| Crystal | Symmetry | System | Method | Remark | Result |
|---|---|---|---|---|---|
| wurtzite AlN | P63mc, no. 186 | Zn_Al–H_i complex, charge -1, spin 1/2, about Cs symmetry, nucleus: N with 4 Al at 1.87 to 1.92 Å and 1 H at 2.14 Å, 2.14 Å from the atom with the most spin | DD-PBE0 on HSE06 geometries | this charge is never the stable one | isotropic hyperfine parameter A_iso of ¹⁴N 11.8 MHz; ¹⁴N anisotropic hyperfine constant b (A∥ = a + 2b) 3.03 MHz; quadrupolar coupling constant CQ for nitrogen-14 0.13 MHz; net spin within the atom's Voronoi cell 0.053 electrons |
| sinoite (Si2N2O) | - | Fe_Si, spin state with total moment 3 μB for defect charge +1 and 4 μB for defect charge 0 | DD-r²SCAN | the spin is unsure; such barriers missed their lab check, and real ones can be far lower | Marcus barrier height for hole trapping at the defect with charge 0 0.00 eV |
| zircon-type ZrSiO4 | - | Mo_Si | HSE06 | - | nearest-neighbour Mo–O distance, charge state -1 1.91 Å; molybdenum displacement from the lattice site in the -1 charge state 0.00 Å; nearest-neighbour Mo–O distance, charge state -3 1.98 Å; molybdenum displacement from the lattice site in the -3 charge state 0.67 Å; nearest-neighbour Mo–O distance, charge state -4 1.99 Å; molybdenum displacement from the lattice site in the -4 charge state 0.75 Å |
| bare W(110) surface | - | band of the antisymmetric Si-C stretch of CH3 bonded to Si and W (one mode per cell) at the reacting site after the step SiMe3(NMe2) → SiMe3* + NMe2*, simulation cell of 1.1 nm² | rev-vdW-DF2 | not checked against measurements; the product may have lower forms | per-cell infrared absorption intensity for light polarized normal to the surface 0.0 km/mol |
| extra Au atom in OSG (SiCOH) with a methyl group on every Si | - | +1 charge state, Fermi level at the middle of the gap, averaged over supercells using the most stable site in each | PBEsol on r²SCAN geometries | not checked against measurements; the glass is a bond-switching model | dissolution energy relative to bulk Au 3.37 eV; solution energy (atomic Au reference) -0.36 eV |
| β-Ga2O3 | C2/m | Si on Ga's site next to interstitial O, charge +1, at a 4-fold site of Ga and a 3-fold site of O, Cs symmetry, local vibrational mode: the 3rd highest of 5 | HSE06 at r²SCAN's lattice | its lab check passed, but had no case like this | ω_harm 946 cm^-1 |
| monoclinic ZrO2 | P21/c | La on Zr's site next to Ti on Zr's site, in its lowest form at each charge | r2SCAN | not checked against measurements | defect relaxation volume in charge state -1 at EF = E_VBM 11.6 Å³; charge-state -1 relaxation volume, Fermi level pinned to the conduction band edge 11.5 Å³; biaxial strain coefficient of the formation energy ((001) plane, tensile strain positive) in charge state -1, Fermi energy at the valence-band maximum -108 meV/%; formation energy change per unit tensile strain under [100] uniaxial stress, q = -1, EF at the valence band maximum -90 meV/% |
| Ta4N3 | I4/mmm | interstitial Mg, vacancy-ordered rock-salt structure | r2SCAN | - | partial charge on magnesium from Bader analysis 1.50 e; magnetic moment on the Mg atom 0 μ_B; relaxation volume 15.4 Å³; minimum Mg-N distance 2.23 Å; minimum Mg-Ta distance 2.31 Å |
| corundum (Al2O3) | - | C_O–Zn_Al complex, charge 0, spin 1/2, about C1 symmetry, nucleus: Al with 5 O at 1.85 to 1.99 Å and 1 C at 2.04 Å, 2.04 Å from the atom with the most spin | DD-PBE0 on HSE06 geometries | this charge is never the stable one | ²⁷Al CQ -5.35 MHz; net spin within the atom's Voronoi cell 0.032 electrons |
| MgAl2O4 spinel | Fd-3m, no. 227 | W_Al, using elemental reference phases for the atomic chemical potentials | HSE06 | a hybrid suits this metal reservoir poorly; not checked against measurements | formation energy at the VBM for charge state -1 12.55 eV |
| (001)-(2×1) surface of Si, clean away from the reaction site | - | reaction SiH3* → SiH2* + H* (decomposition of an adsorbed fragment; the group's H moves to a surface Si atom that is three or more bonds from its site, and its Si atom bonds to a surface Si atom that is two bonds from its site) at the two atoms of one dimer (Si-SiH3 and Si-H), surface supercell of 2.36 nm² | r²SCAN+rVV10 | this method missed its lab check on barriers; a bare dimer is flat rather than buckled in some state; a spin crossing wasn't calculated | barrier height 0.84 eV |
| In-Ga-Zn oxide (amorphous, 2:3:1 metal atomic ratio) | - | O atom (bonded to 2 In and 1 Ga; 3.62 Å from the defect) at interstitial H (charge -1; as a hydroxyl; nearest metals Zn at 2.3 Å, Zn at 2.4 Å, Ga at 2.5 Å, Ga at 2.6 Å and Zn at 2.7 Å) | r2SCAN | such values missed their lab check; a learned potential made the glass; metals trap two of the electrons, and in HSE06 such forms are almost never as stable as charge +1 | ¹⁷O quadrupolar coupling constant C_Q 5.42 MHz; quadrupole asymmetry parameter η 0.26 |
| hydrogen-terminated diamond(100) (2×1), a single H on every dimer atom | - | etch step (*C)2(*CH)CH → the surface without it + CH2(g) (CH2 leaving, with its neighbour's H), cell area 1.01 nm² | rev-vdW-DF2//r²SCAN+rVV10 | r2SCAN+rVV10 missed its lab check on desorption; for the first to leave a perfect terrace; its electronic state is in doubt; other bonds change too | reaction energy to the separated products 10.58 eV |
| O vacancy with 2 added F atoms near the monoclinic HfO2(001)/amorphous SiO2 interface | - | a-SiO2 side of interface 1, d = 2.0 Å | HSE06 | one site in one model; a nearby site is lower; a lower state of another sort isn't counted; not checked against measurements | binding energy (positive if bound) relative to 2 separate atoms of interstitial F 4.7 Å into the amorphous SiO2 (Fermi level at the CBM of monoclinic HfO2) 1.79 eV |
| Ir | Fm-3m, no. 225 | solute In on the (111) surface, unreconstructed vicinal (332) surface, close-packed B-type steps (triangular microfacet), terrace width 12.5 Å, one In atom per 8.1 Å of step length | r²SCAN+rVV10 on rescaled PBEsol geometries | this method missed its lab check | E_terrace − E_step (total energies at the most stable site of each kind, positive if the step is preferred) 0.62 eV; ΔE_step per unit step length (In, terrace → step) -76 meV/Å; log10 enrichment factor of the preferred step site over the preferred terrace site from dilute-limit Boltzmann statistics at 25 °C 10.5; log10 enrichment factor of the preferred step site over the preferred terrace site from dilute-limit Boltzmann statistics at 200 °C 6.6; log10 enrichment factor of the preferred step site over the preferred terrace site from dilute-limit Boltzmann statistics at 400 °C 4.6 |
| one excess Ir atom in organosilicate low-k dielectric (SiCOH) with 1/4 of bridges as CH2 | - | +3 charge state, Fermi level at the middle of the gap, averaged over supercells using the most stable site in each | r²SCAN+rVV10 on r²SCAN geometries | not checked against measurements; the glass is a bond-switching model | dissolution energy relative to bulk Ir 11.53 eV; solution energy (atomic Ir reference) 3.96 eV |